Task: estimate the LC-ωPBE-D3(BJ)/SMD//B3LYP-D4 result for the aqueous cleavage of the Zr-O bond of Zr(OH)3-OSi(OH)3 (a cluster model of a silicate of Zr) by water (3 further explicit waters, in pure water, hydrolysis) (remark: this method missed its lab check; the change with temperature is unreliable; the metal has fewer neighbors than in many solids, so may react far more easily than its film; the metal may hold too few waters; ωB97M-V's barriers on metals are below measured ones; forms with a further bridge, which can be much lower, were left out).
Answer: per-bond log10 TST rate (rate in s⁻¹) in water alone at T = 80 °C 5.3 and per-bond log10 TST rate (rate in s⁻¹) in water alone at T = 160 °C 6.4

Q: What does r²SCAN-D4//PBE0-D3(BJ) give for the gas-phase reaction Pt(iPrCp)2 → Pt(iPrCp) + iPrCp (remark: not checked against measurements)?
A: The bond dissociation enthalpy at 298 K is 312.4 kJ mol⁻¹.

Q: What does r²SCAN + Landauer transport give for Sn on the Al site at the Σ3 (112)[1-10] symmetric tilt grain boundary of CsCl-type NiAl (4.98 solute atoms per nm²) (remark: this method missed its lab check on pure metals' clean boundaries; may not be converged)?
A: The increase in resistance-area product over the clean boundary is 0.047 fΩ m², the Sharvin-corrected specific resistance is 0.337 fΩ m², the ⟨R⟩, average electron reflection probability is 26.1 % and the Landauer G/A is 0.7737 ×10¹⁵ S/m².

Q: What does PBEsol on HSE06 geometries give for a Ti_{Ga}-V_{Ga} pair in beta-Ga2O3 (charge 0, spin 1, on the Ga site with 4 O at a mean 1.84 Å and the Ga site with 4 O at a mean 1.84 Å, about C2h symmetry, nucleus: Ga with 6 O at 1.92 to 2.08 Å, 1.98 Å from the atom with the most spin, mean of 4 alike)?
A: The nuclear quadrupole coupling constant (NQCC) of gallium-69 is 10.9 MHz and the Voronoi spin population of the atom is -0.006 electrons.

Task: estimate the LAK on r²SCAN geometries result for an O atom (bonded to 3 In and 1 Ga; 2.79 Å from the defect) at an O vacancy holding one H (charge -1; as H on metal; the missing O was bonded to 2 In, 1 Ga and 1 Zn; nearest metals In at 1.5 Å, In at 1.8 Å, In at 2.6 Å, In at 2.8 Å and Ga at 3.4 Å) in amorphous mixed oxide of indium, gallium and zinc in the atomic proportions 2:3:1 (remark: such values missed their lab check; a learned potential made the glass; metals trap two of the electrons, and in HSE06 such forms are almost never as stable as charge +1).
Answer: ¹⁷O quadrupolar coupling constant C_Q -3.41 MHz

Q: What does binary-encounter-Bethe (BEB) theory on Hartree-Fock orbitals with an ωB97M-V threshold give for gaseous PdO (name: palladium monoxide) (remark: not checked against measurements; Hartree-Fock's electronic state may differ from DFT's)?
A: The electron-impact total ionization cross section (TICS) at 10 eV is 0.0527 Å², the electron-impact total ionization cross section (TICS) at 12 eV is 0.265 Å², the electron-impact total ionization cross section (TICS) at 15 eV is 1.09 Å², the electron-impact total ionization cross section (TICS) at 20 eV is 2.57 Å², the electron-impact total ionization cross section (TICS) at 30 eV is 4.57 Å² and the electron-impact total ionization cross section (TICS) at 50 eV is 6.33 Å².

Task: estimate the rev-vdW-DF2//r²SCAN+rVV10 result for the reaction O-H* + HfCl4 → O-HfCl3* + HCl on amorphous InGaZnO4 with 6.9 OH per nm² (1.16 nm² cell) (remark: not checked against measurements; one patch of a glass that a learned potential made; the slab has a lower form).
Answer: reaction energy from the separated reactants to the adsorbed products -1.58 eV, reaction energy from the separated reactants to the separated products -1.16 eV and desorption energy of the gaseous by-product 0.42 eV

Q: What does PBE0-D3(BJ) give for the gas-phase reaction Y(Me-amd)3 + H2O → Y(OH)(Me-amd)2 + HMe-amd (Me-amd: N,N'-dimethylacetamidinato) (remark: not checked against measurements; the saddle lies below the separated products; the reactants first form a complex; the barrier from the reactants' complex may be much higher)?
A: The apparent enthalpy barrier of the single step at 298 K, relative to infinitely separated reactants is -60.9 kJ mol⁻¹ and the entropy of the transition state relative to the separated reactants at 298 K and 1 bar, single step is -168 J/(mol K).

Q: What does DD-RSH-CAM give for Na_{i} in 3R-MoS2 (space group #160) (remark: a lower state may be missing; this method missed its lab check)?
A: The highest thermodynamically stable charge state is 1 e and the lowest stable net charge is 0.00 e.

Task: estimate the HSE06 on r²SCAN geometries result for an extra Mg atom in densified amorphous SiO2 (mean over cells' lowest sites) (remark: not checked against measurements; the glass is a bond-switching model).
Answer: (+2/0) CTL above the VBM 4.51 eV

Task: estimate the r2SCAN result for an In atom (bonded to 4 O; to 5 O without the defect; 2.45 Å from the defect) at an O vacancy holding one H (charge +1; as H on metal; the missing O was bonded to 2 In and 2 Zn; nearest metals Zn at 1.8 Å, Zn at 2.3 Å, In at 2.5 Å, In at 2.6 Å and Zn at 2.8 Å) in amorphous In-Zn oxide (In:Zn = 1:3) (remark: such values missed their lab check, which had only other elements; a learned potential made the glass).
Answer: QCC C_Q for In-115 -152 MHz and quadrupolar asymmetry 0.48

Q: What does HSE06 give for a Ru(0001)/a-SiO2/Ru(0001) MIM stack with an additional O areal density of 1.1 nm⁻² (interface 2) (remark: one small model of the interface; run without spin; this method failed its lab check)?
A: The oxide conduction band minimum relative to the Fermi level is 3.33 eV.

Task: estimate the PBEsol result for aluminum-doped Hf0.5Zr0.5O2 in the polar Pca2_1 phase, Al on 18.8% of cation sites with compensating V_O on 4.69% of O sites (stress-free, one quasi-random Hf13Zr13Al6O61 cell) (remark: not checked against measurements).
Answer: mean electronic dielectric constant 4.94

Task: estimate the HSE06 result for Pd_{Zn} in B4 ZnO (with the pure elements as reservoirs) (remark: a hybrid suits this metal reservoir poorly; not checked against measurements).
Answer: E_form (EF at midgap) 4.21 eV, lowest-formation-energy charge state at midgap 0.00 e, energy of formation for net charge +1 with the electron chemical potential at the VBM 3.00 eV, energy of formation for net charge 0 with the electron chemical potential at the VBM 4.21 eV and energy of formation for net charge -1 with the electron chemical potential at the VBM 6.66 eV

Q: What does ωB97M-V//ωB97X-D3(BJ) give for the gas-phase dissociative ionization e⁻ + BMe2(NMe2) → BMe(NMe2)⁺ + CH3 + 2 e⁻ (remark: not checked against measurements)?
A: The thermochemical threshold at 0 K is 9.94 eV.

Task: estimate the r²SCAN-D4//ωB97X-D3(BJ) result for the F⁻ + Co(OH)⁺ ion-pair channel of gas-phase CoF(OH) under electron impact (remark: not checked against measurements).
Answer: thermochemical threshold at 0 K 10.19 eV

Task: estimate the ωB97X-D3(BJ) result for the product complex for the gas-phase ligand-exchange reaction MoO2F2 + AlI3 → MoO2FI + AlFI2 (singlet).
Answer: distance between the Mo and F atoms whose bond is broken in the reaction 2.35 Å, Mayer bond order for the molybdenum–fluorine bond that undergoes cleavage in the reaction 0.23, distance between the Al and I atoms whose bond is broken in the reaction 4.08 Å, Mayer bond order for the aluminum–iodine bond that undergoes cleavage in the reaction 0.00, Mo–I separation for the bond created by the reaction 2.55 Å and Mo-I MBO (bond formed on reaction) 1.34

Task: estimate the r²SCAN+rVV10 result for a surface O atom (bonded to Al, and to Ti of the adsorbate; accepting an H bond from O; 0.2 Å above the adsorbate-free surface's top heavy atom) beside the adsorbed product of the step O-H* + O-TiCl3* → (O)2TiCl2* + HCl (earlier: TiCl4 binds at O-H and loses Cl as HCl) on hydroxyl-terminated α-Al2O3(0001) at a bridging OH coverage of 15.3 nm⁻² (coverage 0.73 per nm²) (remark: the product may have lower forms).
Answer: d_O-Al 1.84 Å, r(O_surf–Ti_ads) 1.74 Å and r(H···A) as hydrogen-bond acceptor from O–H 2.13 Å

Q: What does rev-vdW-DF2 give for an antiparallel bilayer of PtSe2 sliding from AbC AcB to AbC BaC stacking (under a vertical pressure of 1 GPa, sites lettered from the bottom, anions in capitals) (remark: not checked against measurements)?
A: The lattice constant (fixed at the monolayer value) is 3.713 Å, the change in electrostatic potential difference across the slab (vacuum above minus vacuum below) is -195.9 mV, the switchable vertical polarization in 2D (half the absolute difference in areal dipole density between the two states) is 0.867 pC/m, the single-layer 2D elastic constant C11 is 71.7 N/m and the single-layer 2D elastic constant C12 is 19.9 N/m.

Q: What does PBEsol on r²SCAN+rVV10 geometries give for a free-standing (112) film of 8 cation layers cut from tetragonal (P42/nmc) Hf0.5Zr0.5O2 (indexed on a 3.6 × 3.6 × 5.2 Å cell, Hf and Zr in alternate planes, with 3 H2O taken up on each face per 37 Å² cell) (remark: the same calculation in r2SCAN+rVV10 missed its lab check; it may have no barrier to the lower form; rough, as the bare film leaves this phase; only metastable)?
A: The adsorption energy per H2O relative to the bare film (negative if favorable) is -1.331 eV.

Q: What does RPBE//rev-vdW-DF2 give for the reaction SiClCH3* → SiCH3* + Cl* on Si-terminated PtSi(011) (axes b < a < c) (remark: not checked against measurements)?
A: The surface reaction energy ΔE, each adsorbate in its own cell is -0.48 eV.

Q: What does rev-vdW-DF2 give for Cu(111) with adsorbed SiCl2(CH3)2 (remark: this method missed its lab check on binding energies)?
A: The G_ads (harmonic), 10 Pa, 200 °C is 0.77 eV, the G_ads (harmonic), 10 Pa, 300 °C is 1.01 eV and the G_ads (harmonic), 10 Pa, 400 °C is 1.24 eV.

Task: estimate the HSE06 result for In3Pd5 (space group #55) (r2SCAN structure, axes c < a < b).
Answer: average Fermi velocity 6.74 ×10⁵ m/s

Task: estimate the ωB97M-V//ωB97X-D3(BJ) result for gaseous SnFI2 (name: fluorodiiodotin) (remark: not checked against measurements).
Answer: first vertical ionization energy 8.88 eV, adiabatic ionization energy 8.22 eV and adiabatic electron affinity (EA_a) 3.96 eV